DFT results

Crystal, Symmetry, Case, Method, Remark, Result
gaseous MoCpCl(CO)3⁻, -, anion of: tricarbonylchloro(cyclopentadienyl)molybdenum, ωB97M-V//ωB97X-D3(BJ), -, ground state multiplicity M 2
gaseous MgCl(OH), -, name: chloro(hydroxo)magnesium, binary-encounter-Bethe (BEB) theory on Hartree-Fock orbitals with an ωB97M-V threshold, not checked against measurements, total electron impact ionisation cross-section at 100 eV 7.44 Å²; total electron impact ionisation cross-section at 200 eV 5.81 Å²; total electron impact ionisation cross-section at 500 eV 3.37 Å²; total electron impact ionisation cross-section at 1000 eV 2.03 Å²
ZrSiO4, "I41/amd, No. 141", "V(Zr) defect, charge +1, spin 1/2, about C1 symmetry, nucleus: O with 1 Si at 1.60 Å and 2 Zr at 2.15 to 2.30 Å, 2.76 Å from the atom with the most spin", PBEsol on HSE06 geometries, the state is in doubt, a_iso(¹⁷O) -0.32 MHz; anisotropic ¹⁷O hyperfine coupling constant b (A∥ = a + 2b) -6.37 MHz; ¹⁷O nuclear quadrupole coupling e²Qq/h -2.16 MHz; site spin magnetisation (Voronoi-cell integration) 0.038 electrons
hydroxylated (001) surface of monoclinic HfO2 with 7.6 bridging OH groups per nm², -, "band of the O-H stretch of weakly hydrogen-bonded OH bonded to two Hf (2 modes per cell) at the reacting site after the step O-H* + HfCl4 → O-HfCl3* + HCl, 1.1 nm² per periodic cell", r2SCAN+rVV10, not checked against measurements; the product may have lower forms, infrared band strength per cell for out-of-plane polarisation 65 km/mol
wurtzite GaN, -, "H(i)–N(i) pair, charge +1, spin 1/2, about C1 symmetry, nucleus: Ga with 4 N at 1.89 to 1.97 Å, 2.74 Å from the atom with the most spin", DD-PBE0 on HSE06 geometries, -, CQ(⁶⁹Ga) 45.5 MHz; site spin magnetisation (Voronoi-cell integration) 0.022 electrons
gaseous PMe2(NHMe), -, name: dimethyl(methylamino)phosphine, binary-encounter-Bethe (BEB) theory on Hartree-Fock orbitals with an ωB97M-V threshold, not checked against measurements, total electron impact ionisation cross-section at 10 eV 0.361 Å²; total electron impact ionisation cross-section at 12 eV 1.05 Å²; total electron impact ionisation cross-section at 15 eV 2.25 Å²; total electron impact ionisation cross-section at 20 eV 5.39 Å²; total electron impact ionisation cross-section at 30 eV 10.1 Å²; total electron impact ionisation cross-section at 50 eV 13.8 Å²
an O vacancy holding one H in amorphous In-Ga-Zn oxide (In:Ga:Zn = 4:1:1), -, mean over sites, DD-PBE0, "a learned potential made the glass; not checked against measurements; leaves out levels buried in the valence band, so may be too shallow; some of its traps are shallow in r2SCAN, and may ionise in a larger cell", "occupied Kohn-Sham defect level with respect to the conduction band edge, charge -1 -1.41 eV"
amorphous InGaZnO4, -, "O atom (bonded to 3 In and 1 Ga; 3.44 Å from the defect) at an O vacancy holding one H (charge +1; as H on metal; the missing O was bonded to 1 In, 1 Ga and 1 Zn; nearest metals Zn at 2.0 Å, Ga at 2.0 Å, In at 2.5 Å, Ga at 2.7 Å and Ga at 3.1 Å)", LAK on r2SCAN geometries, "such values missed their lab check; a learned potential made the glass; the sign means little, as η is near 1", ¹⁷O quadrupole coupling constant (C_Q) -2.17 MHz